First-principles data

Within r²SCAN, L12 ScGa₃(1 1 0) surface (top layer ScGa, then 2 Ga) is found to have a work function Φ of 3.65 eV.
triclinic C₁₀H₁₆Cl₄CuN₂ [P1] was studied in r2SCAN+rVV10, where its volume per atom equals 10.8 Å3/atom.
tetragonal ordered Mg₀.₂₅Cd₀.₇₅Te [I-42m] was studied in r2SCAN+rVV10, where its minimum Mg–Te interatomic distance equals 2.78 Å and its minimum Cd–Te interatomic distance equals 2.82 Å.
Within r²SCAN, the neutral Sr vacancy (V_Sr) in tetragonal SrAg₂Si₂ [I4/mmm] (Sr-rich conditions) is found to have a formation enthalpy of 4.02 eV.
rhombohedral EuGa₂I₆ [R3] was studied in r2SCAN+rVV10, where its exfoliation energy per unit area equals 11.1 meV Å⁻², its per-atom exfoliation energy equals 59 meV atom⁻¹ and its ionisation energy I of the free-standing layer equals 4.52 eV.
Within r2SCAN with HSE06 band edges, the O vacancy (V_O) in rhombohedral ScIn(BO₃)₂ [R-3] is found to have a ZPL energy for hole capture by the +1 charge state of 3.19 eV, a relaxation energy E_rel (hole capture, initial charge +1) of 2.00 eV, an avg. phonon energy (h⁺ capture at q = +1) of 72 meV, a lower limit of the Huang-Rhys parameter for hole capture at q = +1 of 27.8, a classical barrier for nonradiative hole capture in charge state +1 of 0.18 eV and a PL peak position for radiative hole capture by the +1 charge state of 1.19 eV.
rhombohedral Co₃Sb₄O₆F₆ [R3] was studied in r2SCAN+U, where its minimum Sb–O interatomic distance equals 1.99 Å and its minimum Co–F interatomic distance equals 2.04 Å.
Within r²SCAN, tetragonal La₃Si₂(0 0 1) surface [P4/mbm] (top layer 2 La, then LaSi₂) is found to have a work function Φ of 3.01 eV.
Bi on the Ag site (Bi_Ag) in rhombohedral AgBiSe₂ was studied in DD-RSH-CAM (remark: further charges may be stable), where its (2+/+) double donor level above the valence band equals 0.68 eV, its (2+/+) double donor level below the conduction band equals 0.00 eV, its (+/0) donor level above the valence band equals 0.68 eV and its (+/0) donor level below the conduction band equals 0.00 eV.
The (103) surface of Ba4Bi2O [I4mm] (ending in Ba over O, from the bulk band edges) was studied in HSE06, where its E_vac − E_VBM equals 2.95 eV.
Ce at the La position (Ce_La) in monoclinic LaNbO₄ was studied in r2SCAN with HSE06 band edges, where its no. of unpaired electrons for defect charge +1 equals 0.00 and its no. of unpaired electrons for defect charge 0 equals 1.
Within r2SCAN with HSE06 band edges, La at the Ba position (La_Ba) in orthorhombic BaSbO(BO₃) [Pnma] is found to have a PL FWHM (300 K, hole capture, initial charge -1) of 0.59 eV.
Within r2SCAN+rVV10 with HSE06 band edges, Hf at the Sm position (Hf_Sm) in rhombohedral Na₃SmBr₆ [R-3] is found to have a PL FWHM (300 K, hole capture, initial charge 0) of 0.46 eV.
tetragonal KAlTe₂(1 1 0) surface [I4/mcm] (top layer a half layer of K, then Te) was studied in r2SCAN+rVV10, where its mean tensile surface stress (τ11 + τ22)/2 equals 0.1 N/m.
Within r2SCAN+rVV10 with HSE06 band edges, Cl at the O position (Cl_O) in orthorhombic PtOF₂ [Pca2₁] (at the chemical potentials of the host's decomposition phases) (remark: further charges may be stable) is found to have a defect formation energy of the +1 charge state for EF at the valence band edge of 1.36 eV, a defect formation energy of the 0 charge state for EF at the valence band edge of 2.92 eV and a defect formation energy of the -1 charge state for EF at the valence band edge of 5.64 eV.
Fe at the La position (Fe_La) in monoclinic LaBi₃Se₆ [P2₁/m] (in the growth limit that most favours this defect) was studied in r2SCAN+rVV10 with HSE06 band edges, where its formation energy with the Fermi level at midgap equals 1.28 eV.